DFT results

| Formula | Case | Theory | Remark | Result |
|---|---|---|---|---|
| β-Si3N4(0001) slab capped with 6.0 NH2/nm² and 6.0 NH/nm² | etch step (*N)2Si(OH)2 + H2O(g) + H2O(g) → (*N)Si(OH)3 + *NH + H2O(g) (H2O breaking the Si-N back bond, with a second H2O as the proton's relay; once the site has reacted with 1 H2O; the site also has a dative bond to *NH2), 1.50 nm² cell | HSE06-D3(BJ)//r²SCAN+rVV10 with a ωB97M-V cluster correction | not checked against measurements; a better way to the gas may need less; includes the relief of any strain from the step before; other bonds change too | desorption energy of the gas-phase product 0.72 eV |
| Si0.5Ge0.5(100)-p(2×2) (clean, asymmetric-dimer model) | Cl atom (in Cl5Si2; bonded to Si; Cl-Si 2.10 Å) of reacted Si2Cl6 (split into Cl5Si2 (on Ge) and Cl (on Si)), coverage 0.82 per nm² | r²SCAN+rVV10 | one random arrangement of the alloy; other products may be lower | height z (z = 0 at the top heavy atom of the adsorbate-free surface) 1.5 Å |
| reaction NiCp(NO)* → Ni(Cp)* + NO* on Al/Ni-terminated NiAl(110) precovered with 6.4 CH3 per nm² | 0.94 nm² cell | harmonic transition-state theory on rev-vdW-DF2 | this method missed its lab check on clean surfaces' barriers; the saddle has no imaginary mode on a rigid slab; may be too fast, as any rise to the separated fragments isn't counted | decadic logarithm of the forward rate coefficient in s⁻¹ at 200 °C 4.6; decadic logarithm of the forward rate coefficient in s⁻¹ at 300 °C 6.1; decadic logarithm of the forward rate coefficient in s⁻¹ at 400 °C 7.1; log10 of the reactive uptake coefficient at 300 °C, excluding site blocking by the layer 0.0 |
| the reaction TaH3(NH3)Cp2* → TaH2(NH3)Cp2* + H* on N-terminated ε-TaN(10-11) | - | harmonic transition-state theory on optB88-vdW//rev-vdW-DF2 | the same calculation in rev-vdW-DF2 missed its lab check on barriers; an adsorbate's ring lies on the surface, and has nearly left its metal; a lower path, on which other bonds change too, may exist | decadic logarithm of the forward rate coefficient in s⁻¹ at 200 °C 8.8; decadic logarithm of the forward rate coefficient in s⁻¹ at 300 °C 9.6; decadic logarithm of the forward rate coefficient in s⁻¹ at 400 °C 10.1; log₁₀(k_−1/s⁻¹), reverse step, per site with θ = 1 for each reacting adsorbate, T = 300 °C -3.3 |
| Sc(N(CH3)2) adsorbed on Sc/Si-terminated ScSi(010) (axes c < a < b) | - | rev-vdW-DF2 | - | net QTAIM charge on the adsorbate -0.07 e; work function change upon adsorption at one adsorbate per 1.16 nm² 0.06 eV; highest harmonic wavenumber of the adsorbate 2970 cm-1 |
| 3C-gallium phosphide | As-for-Ga substitution, in its lowest form at each charge | HSE06 | not checked against measurements | (+1/0) charge transition level above the VBM at -1.5% hydrostatic volume change 1.178 eV; (+1/0) charge transition level above the VBM at +1.5% hydrostatic volume change 1.131 eV; Fermi level above E_V at which the stable charge state changes between +1 and 0, with -2% biaxial strain in the (001) plane 1.097 eV; Fermi level above E_V at which the stable charge state changes between +1 and 0, with +2% biaxial strain in the (001) plane 0.973 eV; ε(+1/0) − E_VBM under [110] uniaxial stress at -1% strain 1.096 eV; ε(+1/0) − E_VBM under [110] uniaxial stress at +1% strain 1.103 eV |
| Ge(100)-(2×1), with one H on each dimer atom | etch step (*Ge)2(*GeH)GeBr + HBr(g) → (*Ge)(*GeH)GeBr2 + *GeH (HBr breaking the Ge-Ge back bond), 1.28 nm² cell | RPBE//r²SCAN+rVV10 | not checked against measurements | ΔE (separated reactants → product) 0.56 eV |
| OH-terminated m-HfO2(001) (7.6 bridging OH nm⁻²) | N atom (in C7H12HfNO; bonded to 2 C and Hf, and to Hf of the surface) of the adsorbed product of the step O-Hf(C5H5)(NMe2)2* + H2O → O-Hf(C5H5)(NMe2)(OH)* + HNMe2 (earlier: HfCp(NMe2)3 binds at O-H and loses NMe2 as HNMe2), coverage 0.95 per nm² | r²SCAN on r²SCAN+rVV10 geometries | the product may have lower forms | ground-state partial charge on N from Bader analysis -1.25 e; final-state partial charge on N from Bader analysis, including the charge of the core hole -1.20 e; number of electrons gained by the adsorbate on core-hole formation from Bader analysis, which overestimates the charge transfer 0.22 |
| clean RuAl(110) | C atom (in C14H17Ru; bonded to 2 C and Ru, and to Ru of the surface) of reacted Ru(EtCp)2 (split into C14H17Ru (on Al and Ru) and H (on Ru)), coverage 1.00 per nm² | PBEsol ΔSCF on r²SCAN+rVV10 geometries | not checked against measurements; other products may be lower | core-level C 1s binding-energy shift (relative to C bonded to H, 2 C and Ru in gaseous Ru(EtCp)2, the higher in binding energy of 2 such, after adding the adsorbate-free surface's work function) -0.66 eV |
| initially bare Cu2O(111), after replacing 2.4 O per nm² by 2 Cl each | 1.24 nm² cell | r²SCAN+rVV10 | a rebuilt layer, which a real surface needn't reach | mean q_Bader(Cu) before modification, lifted surface Cu bonded to 3 added Cl atoms 0.65 e; mean Bader charge after the modification, lifted surface Cu bonded to 3 Cl of the added atoms 0.58 e; mean length before the modification step of the back bonds to copper that remain intact, at a lifted surface copper atom bonded to 3 of the added chlorine atoms 2.379 Å; ⟨d_Cu–Cu⟩ of intact back bonds on the modified surface (lifted surface Cu bearing 3 added Cl) 2.523 Å |
| a-InGaZnO (In:Ga:Zn = 10:1:1) | In atom (bonded to 6 O; 3.01 Å from the defect) at interstitial H (charge +1; as a hydroxyl; nearest metals Zn at 2.5 Å, In at 2.8 Å, In at 2.9 Å, In at 3.0 Å and In at 3.0 Å) | r2SCAN | such values missed their lab check, which had only other elements; a learned potential made the glass; the structure isn't a minimum in HSE06; includes a lasting rearrangement of the glass | ¹¹⁵In quadrupolar coupling constant C_Q -168 MHz; η_Q 0.56 |
| W(CO)6 on bare tetragonal rutile SnO2(110) | coverage 0.78 per nm², intact | RPBE-D3//r²SCAN+rVV10 | not checked against measurements; depends on the slab's thickness | E_ad (negative values indicate attraction to the surface) -0.63 eV |